Simulation summary

Calculations on PtPd₇W₂Mo₂ (space group Pmm2) with DFT (LDA) (remark: doubtful: it includes the strain energy of another functional's geometry) yield a mixing energy relative to MoWPt₄ and MoWPd₄ in the Pmmn structure of -6.010 meV/atom.